Calculated properties

Formula & Symmetry & Case & Functional & Result \\
\hline
Lu$_2$ScAlO$_6$ & P4/mmm & - & MACE-MPA-0 (machine-learned potential) & c$_{44}$ 85.73 GPa; VRH Poisson's ratio 0.257; isotropic aggregate V$_P$ 6.492 km/s; polycrystalline transverse sound velocity 3.714 km/s; Debye temperature (elastic) 549.3 K \\
H & I4/mmm & +2.4% strain along [001], no Poisson relaxation & PET-MAD-S 1.6+D3(BJ) (machine-learned potential) & E(ε) − E(0) 0.165 meV atom⁻¹; σ (uniaxial, tension positive) 0.107 GPa \\
ordered Ge$_{0.5}$Si$_{0.5}$O$_2$ & Cmmm & uniaxially strained by +2.4% along [001] & DFT (PBEsol) & softest optical mode frequency at q = 0 (negative if unstable) 188.1 cm-1 \\
In4PAs3 & Amm2 & - & SevenNet-0 (machine-learned potential) & cell volume per atom 28.7 Å^3/atom \\